First-principles data

| Formula | Space group | Case | Functional | Heat of solution of O on N's site [eV] | Heat of solution of O on N's site at saturation [eV] | Change of volume by one atom of O on N's site [Å³] |
|---|---|---|---|---|---|---|
| tantalum tungsten nitride TaWN | P4/nmm | dilute O solute | r2SCAN | -3.08 | 1.07 | 0.8 |
| zirconium nitride Zr7N9 | C2/m | dilute O solute | r2SCAN | -3.97 | 0.21 | -0.5 |
| scandium titanium nitride Sc5Ti4N7 | R-3m | dilute O solute | r2SCAN | -7.35 | -0.34 | -1.5 |
| Sc8Hf2N9 | P-1 | dilute O solute | r2SCAN | -6.46 | 0.55 | -0.7 |
| yttrium hafnium nitride YHfN2 | R-3m | dilute O solute | PBEsol | -5.56 | 0.53 | -0.2 |
| scandium hafnium nitride ScHfN | Cmmm | dilute O solute | r2SCAN | -6.46 | 0.55 | -0.7 |
| terbium zirconium nitride Tb6Zr6N11 | C2/m | dilute O solute | r2SCAN | -6.61 | 0.19 | -2.1 |
| Ti2GeN | P63/mmc | dilute O solute | r2SCAN | -3.48 | 0.87 | 0.2 |
| zirconium nitride Zr15N16 | P-6m2 | dilute O solute | r2SCAN | -3.15 | 1.06 | 0.0 |
| scandium titanium nitride ScTiN | Cmmm | dilute O solute | r2SCAN | -6.56 | 0.44 | -0.7 |
| rock-salt ThN | Fm-3m | dilute O solute | r2SCAN | -5.91 | 0.38 | -2.2 |